formula	symmetry	system	functional	ΔEf [eV/atom]
Ti-Ta-Ru-Co compound Ti3TaRu3Co	No. 99	-	MACE-MPA-0 (machine-learned potential)	-0.59
Rb4ZrTiSb4	I222	-	r²SCAN+SOC	-0.64
NbBAsO	P4/nmm	-	DFT (PBEsol)	-0.29
ordered Cs0.5K2.5As	No. 156	-	RPA@r²SCAN	-0.43
Ni-Rh-Pt compound Ni3RhPt2	No. 156	-	DFT (PBEsol)	0.10
Rh-Ga-Al compound RhGa2Al6	No. 189	-	HSE06 hybrid DFT	-0.34
ordered Sn0.5Ge0.5Bi2Se4	-	2D slab	DFT-LDA	-0.29
Ru-Ni compound RuNi4	No. 71	-	PET-OMat-S (machine-learned potential)	0.07